{"compound": "Si–Si bond cleavage by water in the Si cluster model SiH₂(OH)-SiH₂OH in the aqueous phase", "system": "3 further explicit waters, in pure water, associative path", "method": "DLPNO-CCSD(T)/CBS//B3LYP-D4 plus ωB97M-V/SMD solvation", "remark": "this method missed its lab check; in ωB97M-V/SMD it lies below a neighboring minimum, so is no barrier from that side", "Gibbs energy of the first transition state relative to the separated reactants (Si-O forms and 2 H transfers, 25 °C) [kJ/mol]": 100.9}
{"compound": "reaction SiOCH(CH2N(CH3)2)(CH3)* → dmap* + Si* on Ni(111)", "system": "dmap: 1-dimethylamino-2-propoxide", "method": "r²SCAN+rVV10//rev-vdW-DF2", "remark": "the same calculation in rev-vdW-DF2 missed its lab check", "activation barrier from the adsorbed reactant [eV]": 1.04}